Computed values

According to GGA-PBEsol, the antipolar Pbca phase of Hf₀.₅Zr₀.₅O₂ with 6.25% of the cations replaced by La, another 6.25% by Y and 3.12% of the O atoms removed for charge compensation (fully relaxed, single Hf₁₄Zr₁₄La₂Y₂O₆₂ SQS) (remark: not checked against measurements) has a shortest axis of the pseudocubic unit cell of 5.064 Å, a middle pseudocubic lattice parameter of 5.139 Å and a maximum pseudocubic lattice parameter of 5.260 Å.
According to B2GP-PLYP-D3(BJ)//ωB97X-D3(BJ), the gas-phase dissociative ionization e⁻ + iPr-fmd → (CH3)2CHNCHNC(CH3)2⁺ + H + 2 e⁻ (parent molecule: the neutral radical of the N,N'-diisopropylformamidinato ligand) (remark: not checked against measurements) has a 0 K thermochemical threshold energy of 9.43 eV.
At the RPBE//r2SCAN+rVV10 level, the reaction SiH2* → SiH* + H* (decomposition of an adsorbed fragment; the group's H moves to a surface Si atom that is two bonds from its site) bridging the two atoms of one dimer (Si and Si) on otherwise bare Si(001)-(2×1) strained +3.0% in plane (surface supercell of 2.51 nm²) (remark: not checked against measurements; a bare dimer is flat rather than buckled in some state; on this stretched face a flat dimer may be lower; the path was followed in a higher electronic state) shows a reaction energy of 0.29 eV.
At the r2SCAN on r2SCAN+rVV10 geometries level, a C atom (in C2H6Al; bonded to 3 H and Al; one of 2 alike) of reacted AlMe3 (split into C2H6Al (on O) and CH3 (on Si)) on dried amorphous SiO2, with strained, exposed Si and 1.4 free OH per nm² (coverage 0.69 per nm²) (remark: one small patch, and a learned potential made the glass; the surface is metastable, as it has a lower form; other products may be lower) shows a Bader effective charge of carbon in the ground state of -0.68 e, a net Bader charge of the core-ionized carbon atom, core-hole charge included of -1.38 e, an adsorbate Bader electron gain in the core-hole state (overstates charge transfer) of 0.11 and a max–min spread in initial-state C 1s chemical shifts among like atoms of 0.07 eV.